| Crystal | Case | Method | Remark | Result |
|---|---|---|---|---|
| non-crystalline InGaZnO4 formed by cooling at 3 kelvin per picosecond | Ga atom (bonded to 5 O at 1.85 to 2.22 Å), defect-free, quenched sample 2 | LAK on r2SCAN geometries | such values missed their lab check; a learned potential made the glass | ⁷¹Ga QCC (C_Q) -17.7 MHz |
| amorphous InGaZnO_x (In/Ga/Zn molar ratio 2/1/2) | Ga atom (bonded to 4 O; 3.69 Å from the defect) at an O vacancy (charge +2; the missing O was bonded to 2 In, 1 Ga and 1 Zn; nearest metals Zn at 2.0 Å, Ga at 2.4 Å, In at 2.4 Å, In at 2.4 Å and Zn at 3.2 Å) | HSE06 on r2SCAN geometries | such values missed their lab check; a learned potential made the glass; includes a lasting rearrangement of the glass | ⁷¹Ga QCC (C_Q) 10.7 MHz |
| amorphous In-Ga oxide (In:Ga = 1:5) | Ga atom (bonded to 5 O at 1.90 to 2.06 Å), defect-free, quenched sample 2 | r2SCAN with semicore states | such values missed their lab check; a learned potential made the glass; the sign means little, as η is near 1 | ⁷¹Ga QCC (C_Q) 17.8 MHz |
| amorphous In-Ga-Zn oxide (In:Ga:Zn = 3:1:2) | Ga atom (bonded to 4 O at 1.81 to 1.94 Å), defect-free, quenched sample 6 | r2SCAN with semicore states | such values missed their lab check; a learned potential made the glass | ⁷¹Ga QCC (C_Q) 18.3 MHz |
| amorphous InGaZnO_x (In/Ga/Zn molar ratio 5/1/3) | Ga atom (bonded to 5 O; 3.85 Å from the defect) at an O vacancy (charge +2; the missing O was bonded to 1 Ga and 2 Zn; nearest metals Zn at 2.4 Å, Ga at 2.5 Å, Zn at 2.7 Å, Zn at 3.0 Å and Zn at 3.4 Å) | r2SCAN | such values missed their lab check; a learned potential made the glass; includes a lasting rearrangement of the glass | ⁷¹Ga QCC (C_Q) -28.4 MHz; EFG asymmetry parameter η 0.32 |
| amorphous InGaZnO_x (In/Ga/Zn molar ratio 3/2/1) | Ga atom (bonded to 4 O at 1.79 to 1.94 Å), defect-free, quenched sample 2 | r2SCAN with semicore states | such values missed their lab check; a learned potential made the glass | ⁷¹Ga QCC (C_Q) 25.2 MHz |
| amorphous In-Ga-Zn oxide (In:Ga:Zn = 2:1:1) | Ga atom (neighbours O at 1.81, 1.90 and 1.96 Å; H at 1.62 Å; nearest metal In at 2.99 Å; 1.62 Å from the defect) at an O vacancy holding one H (charge +1; as H on metal; the missing O was bonded to 1 In and 2 Ga; nearest metals Ga at 1.8 Å, In at 2.0 Å, Ga at 2.7 Å, Zn at 3.2 Å and In at 3.3 Å) | LAK on r2SCAN geometries | such values missed their lab check; a learned potential made the glass | ⁷¹Ga QCC (C_Q) -27.0 MHz; EFG asymmetry parameter η 0.52 |
| amorphous In-Ga-Zn oxide (In:Ga:Zn = 2:2:1) | Ga atom (bonded to 4 O; 2.97 Å from the defect) at interstitial H (charge +1; as a hydroxyl; nearest metals Zn at 2.4 Å, Zn at 2.6 Å, In at 2.7 Å, In at 2.7 Å and In at 2.8 Å) | LAK on r2SCAN geometries | such values missed their lab check; a learned potential made the glass | ⁷¹Ga QCC (C_Q) 13.8 MHz |
| amorphous InGaZnO_x (In/Ga/Zn molar ratio 1/1/4) | Ga atom (bonded to 4 O; 3.56 Å from the defect) at an O vacancy (charge +2; the missing O was bonded to 1 In, 1 Ga and 1 Zn; nearest metals Ga at 1.9 Å, In at 2.1 Å, Zn at 2.3 Å, Zn at 3.2 Å and Zn at 3.3 Å) | LAK on r2SCAN geometries | such values missed their lab check; a learned potential made the glass; includes a lasting rearrangement of the glass; the sign means little, as η is near 1 | ⁷¹Ga QCC (C_Q) 16.8 MHz |
| amorphous In-Ga-Zn oxide (In:Ga:Zn = 1:3:2) | Ga atom (bonded to 4 O at 1.81 to 1.88 Å) (the higher in coupling of 2 such), defect-free, quenched sample 7 | r2SCAN | such values missed their lab check; a learned potential made the glass | ⁷¹Ga QCC (C_Q) -11.2 MHz; EFG asymmetry parameter η 0.65 |
| amorphous InGaZnO_x (In/Ga/Zn molar ratio 1/4/1) | Ga atom (bonded to 5 O; 3.58 Å from the defect) at an O vacancy (charge +2; the missing O was bonded to 1 In and 2 Ga; nearest metals Ga at 2.4 Å, In at 2.5 Å, Ga at 2.9 Å, Ga at 2.9 Å and Ga at 3.3 Å) | r2SCAN | such values missed their lab check; a learned potential made the glass | ⁷¹Ga QCC (C_Q) -23.4 MHz; EFG asymmetry parameter η 0.12 |
| amorphous Ga2O3 | Ga atom (bonded to 5 O; 3.97 Å from the defect) at an O vacancy (charge +2; the missing O was bonded to 3 Ga; nearest metals Ga at 2.1 Å, Ga at 2.1 Å, Ga at 2.3 Å, Ga at 2.7 Å and Ga at 3.1 Å) | HSE06 on r2SCAN geometries | such values missed their lab check; a learned potential made the glass | ⁷¹Ga QCC (C_Q) 28.3 MHz |
| amorphous In-Ga-Zn oxide (In:Ga:Zn = 4:2:3) | Ga atom (bonded to 4 O; 3.84 Å from the defect) at an O vacancy holding two H (charge +2; as one H on metal and a hydroxyl; the missing O was bonded to 2 In and 2 Ga; nearest metals Ga at 1.8 Å, Ga at 2.2 Å, In at 2.4 Å, In at 2.5 Å and Zn at 3.5 Å) | LAK on r2SCAN geometries | such values missed their lab check; a learned potential made the glass | ⁷¹Ga QCC (C_Q) -10.3 MHz |
| amorphous Ga-Zn oxide (Ga:Zn = 1:2) | Ga atom (bonded to 5 O; 3.86 Å from the defect) at interstitial H (charge +1; as a hydroxyl; nearest metals Ga at 2.4 Å, Zn at 2.5 Å, Zn at 2.6 Å, Ga at 2.8 Å and Zn at 3.1 Å) | r2SCAN | such values missed their lab check; a learned potential made the glass | ⁷¹Ga QCC (C_Q) -11.3 MHz; EFG asymmetry parameter η 0.39 |
| amorphous gallium zinc oxide with an atomic Ga:Zn ratio of 2:1 | Ga atom (bonded to 4 O; 3.78 Å from the defect) at interstitial H (charge -1; as a hydroxyl; nearest metals Ga at 2.5 Å, Ga at 2.5 Å, Zn at 2.9 Å, Ga at 3.0 Å and Ga at 3.2 Å) | LAK on r2SCAN geometries | such values missed their lab check; a learned potential made the glass; metals trap two of the electrons, and in HSE06 such forms are almost never as stable as charge +1; includes a lasting rearrangement of the glass | ⁷¹Ga QCC (C_Q) 24.7 MHz |
| amorphous indium gallium oxide with an atomic In:Ga ratio of 1:2 | Ga atom (bonded to 4 O; 3.28 Å from the defect) at interstitial H (charge -1; as a hydroxyl; nearest metals Ga at 2.3 Å, Ga at 2.6 Å, Ga at 2.7 Å, In at 2.8 Å and Ga at 3.1 Å) | LAK on r2SCAN geometries | such values missed their lab check; a learned potential made the glass; metals trap two of the electrons, and in HSE06 such forms are almost never as stable as charge +1; includes a lasting rearrangement of the glass | ⁷¹Ga QCC (C_Q) 19.0 MHz |
| amorphous InGaZnO_x (In/Ga/Zn molar ratio 1/2/1) | Ga atom (bonded to 5 O at 1.87 to 2.17 Å), defect-free, quenched sample 1 | LAK on r2SCAN geometries | such values missed their lab check; a learned potential made the glass | ⁷¹Ga QCC (C_Q) 6.5 MHz |
| amorphous In-Ga-Zn oxide (In:Ga:Zn = 1:3:6) | Ga atom (bonded to 4 O; 2.91 Å from the defect) at interstitial H (charge +1; as a hydroxyl; nearest metals Ga at 2.3 Å, Zn at 2.5 Å, In at 2.6 Å, In at 2.9 Å and Ga at 2.9 Å) | HSE06 on r2SCAN geometries | such values missed their lab check; a learned potential made the glass | ⁷¹Ga QCC (C_Q) -22.8 MHz |
| amorphous InGaZnO_x (In/Ga/Zn molar ratio 1/1/2) | Ga atom (bonded to 4 O; 3.53 Å from the defect) at interstitial H (charge -1; as H on metal; nearest metals Zn at 1.7 Å, In at 1.9 Å, Zn at 3.2 Å, Ga at 3.3 Å and Ga at 3.3 Å) | LAK on r2SCAN geometries | such values missed their lab check; a learned potential made the glass; usually not the lowest form at this charge | ⁷¹Ga QCC (C_Q) -12.9 MHz |
| amorphous InGaZnO_x (In/Ga/Zn molar ratio 2/3/1) | Ga atom (bonded to 4 O; 3.71 Å from the defect) at interstitial H (charge -1; as H on metal; nearest metals Ga at 1.8 Å, In at 2.0 Å, Ga at 2.8 Å, Ga at 3.0 Å and Ga at 3.2 Å) | r2SCAN | such values missed their lab check; a learned potential made the glass; usually not the lowest form at this charge | ⁷¹Ga QCC (C_Q) 13.4 MHz; EFG asymmetry parameter η 0.74 |